Calculated properties

- Nb₂GeSe [#44], (100) surface plane, 5.2-Å-thick slab: PBE+SOC DOS within ~0.2 eV of E_F 1.100 states/eV per atom